Computed values

| Crystal | Symmetry | System | Theory | Remark | Result |
|---|---|---|---|---|---|
| zircon-type HfSiO4 | - | silicon antisite on the hafnium site (Si_{Hf}), charge -1, spin 1/2, about C1 symmetry, nucleus: O with 2 Si at 1.67 to 1.78 Å and 1 Hf at 2.22 Å, 1.78 Å from the atom with the most spin | PBEsol on HSE06 geometries | - | isotropic part of the ¹⁷O hyperfine tensor -18.8 MHz; anisotropic ¹⁷O hyperfine coupling constant b (A∥ = a + 2b) -5.74 MHz; ¹⁷O NQCC 4.06 MHz; Voronoi spin population of the atom 0.033 electrons |
| a-InGaZnO (In:Ga:Zn = 1:3:6) | - | O atom (neighbours Ga at 1.82 Å (which has 4 O), Ga at 1.83 Å (4 O), Zn at 2.17 Å (5 O); 2.45 Å from the defect) at interstitial H (charge -1; as H on metal; nearest metals Ga at 1.6 Å, Zn at 1.9 Å, Zn at 2.6 Å, Ga at 2.7 Å and Ga at 3.1 Å) | HSE06 on r2SCAN geometries | such values missed their lab check; a learned potential made the glass; usually not the lowest form at this charge | oxygen-17 quadrupolar coupling C_Q 5.59 MHz; quadrupolar asymmetry parameter ηQ 0.86 |
| gas-phase reaction HfI4 + SiH3OH → Hf(OSiH3)I3 + HI | - | second reactant: a molecular model of a lone silanol, in its smallest model; surface modeled: silica | ωB97X-D3(BJ) | - | bond length r(Hf–I) (reactant 1, reacting bond) 2.64 Å; Mayer bond order (MBO) of the reactive Hf–I bond in the first reactant 1.26; Hf Hirshfeld charge (first reactant) 0.39 e; H–O interatomic distance for the bond undergoing reaction in the second reactant 0.96 Å; Mayer's bond order for the reacting hydrogen-oxygen bond in the second-listed reactant 0.94 |
| diamond (C) | - | lattice vacancy neighboring oxygen on a lattice site (V_{C}–O_{C}), charge 0, spin 1, about C3v symmetry, nucleus: C with 4 C at 1.50 to 1.56 Å, 1.5 Å from the atom with the most spin, mean of 6 alike | HSE06 | - | smallest-magnitude principal value of the ¹³C hyperfine tensor -4.68 MHz; principal ¹³C hyperfine coupling constant of intermediate magnitude -7.79 MHz; principal ¹³C hyperfine coupling constant of largest magnitude -8.17 MHz; core-polarization correction to the ¹³C Fermi-contact hyperfine coupling 0.66 MHz |
| Q³ α-cristobalite SiO2(101) surface (4.9 SiOH nm⁻²) | - | band of the O-H stretch of OH bonded to Si (4 modes per cell), computational cell 1.6 nm² in area | HSE06-D3(BJ) | not checked against measurements | infrared band strength per cell for out-of-plane polarisation 22 km/mol |
| ZrAl | Cmcm | jump of one host Zr atom into a neighboring Zr vacancy, 4.08 Å jump with fractional vector 0, 0.32, 0.5 | r²SCAN | not checked against measurements | energy barrier Eb 3.66 eV |
| amorphous InGaZnO4 with 6.9 OH per nm² | - | reaction O-H* + HfCl4 → O-HfCl3* + HCl (first ligand exchange), 1.16 nm² cell | RPBE//r2SCAN+rVV10 | not checked against measurements; one patch of a glass that a learned potential made | reaction energy with both reactants and products at infinite separation -0.12 eV; energy of reaction from isolated reactants to adsorbed products, before any product desorbs -0.16 eV; E_des (product) 0.04 eV |
| sinoite (Si2N2O) | - | missing silicon atom neighboring a missing nitrogen atom (V_{Si}–V_{N}), charge +1, spin 1, about C1 symmetry, nucleus: Si with 1 O at 1.62 Å and 3 N at 1.72 to 1.74 Å, 1.72 Å from the atom with the most spin, mean of 2 alike | PBEsol on HSE06 geometries | - | Voronoi spin population of the atom 0.004 electrons |